1. KCuSn₃ intermetallic (I4mm), (101) surface plane: r²SCAN CH₄ adsorption energy ΔE_ads in the molecular state from r2SCAN -0.11 eV
2. Ta₂Ni₅ intermetallic (Ibam), (100) surface plane: r²SCAN CH₄ adsorption energy ΔE_ads in the molecular state from r2SCAN -0.10 eV
3. (110)-oriented Ga₂TeS₂ surface (I4₁md): r²SCAN CH₄ adsorption energy ΔE_ads in the molecular state from r2SCAN -0.09 eV
4. PrAuAl₂ intermetallic (R-3m), (0001) surface plane: r²SCAN CH₄ adsorption energy ΔE_ads in the molecular state from r2SCAN -0.23 eV
5. hafnium titanium carbide (HfTiC₂) (R-3m), (10-14) surface plane: r²SCAN CH₄ adsorption energy ΔE_ads in the molecular state from r2SCAN -0.13 eV
6. zirconium tin silicide (Zr₅Sn₃Si) (P6₃/mcm), (0001) surface plane: r²SCAN CH₄ adsorption energy ΔE_ads in the molecular state from r2SCAN -0.32 eV
7. yttrium zirconium nitride (YZr₂N₃) (C2/m), (10-1) surface plane: r²SCAN CH₄ adsorption energy ΔE_ads in the molecular state from r2SCAN -0.14 eV
8. ZnSnBi₂ intermetallic (I-42d), (101) surface plane: r²SCAN CH₄ adsorption energy ΔE_ads in the molecular state from r2SCAN -0.09 eV
9. YbAgAl₂ intermetallic (R-3m), (02-21) surface plane: r²SCAN CH₄ adsorption energy ΔE_ads in the molecular state from r2SCAN -0.27 eV
10. CaIn2P2 (P63/mmc), (0001) surface: r²SCAN CH₄ adsorption energy ΔE_ads in the molecular state from r2SCAN -0.13 eV
11. PdAsSe (P213), (100) surface: r²SCAN CH₄ adsorption energy ΔE_ads in the molecular state from r2SCAN -0.07 eV
12. aluminum antimonide (AlSb) (F-43m), (110) surface plane: r²SCAN CH₄ adsorption energy ΔE_ads in the molecular state from r2SCAN -0.08 eV
13. Sc3Au2In3 (P-62m), (10-10) surface: r²SCAN CH₄ adsorption energy ΔE_ads in the molecular state from r2SCAN -0.25 eV
14. Ho5Ni2Bi (I4/mcm), (001) surface: r²SCAN CH₄ adsorption energy ΔE_ads in the molecular state from r2SCAN -0.09 eV
15. Nb3Ir (Pm-3n), (100) surface: r²SCAN CH₄ adsorption energy ΔE_ads in the molecular state from r2SCAN -0.24 eV
16. copper bismuth phosphide (Cu₄BiP₁₀) (R3m), (0001) surface plane: r²SCAN CH₄ adsorption energy ΔE_ads in the molecular state from r2SCAN -0.10 eV